Calculated properties

[r2SCAN] amorphous InGaZnO4 (cooled at 270 K/ps), O atom (neighbours Ga at 1.86 Å (which has 5 O), Ga at 1.87 Å (3 O), Zn at 1.95 Å (5 O); 3.23 Å from the defect) at an O vacancy (charge 0; the missing O was bonded to 1 In, 2 Ga and 1 Zn; nearest metals Ga at 1.5 Å, Zn at 1.7 Å, Ga at 2.4 Å, In at 2.5 Å and In at 3.5 Å) (remark: such values missed their lab check; a learned potential made the glass; the sign means little, as η is near 1): ¹⁷O C_Q = 5.34 MHz, EFG asymmetry parameter η = 0.90